{"formula": "NiAl", "sg": "Pm-3m", "case": "Zr randomly substituted for Al, concentration 12% on the aluminum sublattice, 6.1 per 100 sites overall", "xc": "DFT-PBEsol", "shortest distance from Zr to the nearest Zr [Å]": 2.92, "shortest distance from Zr to the nearest Al [Å]": 2.85, "shortest distance from Zr to the nearest Ni [Å]": 2.52, "shortest distance from Al to the nearest Al [Å]": 2.75, "shortest distance from Al to the nearest Ni [Å]": 2.32, "shortest distance from Ni to the nearest Ni [Å]": 2.67}
{"formula": "SiH2I2* dissociation to SiHI2* + H* over I-precovered (5.9 nm⁻²), Si-terminated C54-TiSi2(111)", "case": "1.36 nm² surface supercell", "xc": "RPBE//rev-vdW-DF2", "remark": "the layer has a lower arrangement that the search missed; the surface itself rearranges; only an estimate, as no saddle converged; the reactant is unbound in this method, so this means little", "activation barrier from the adsorbed reactant [eV]": 1.88}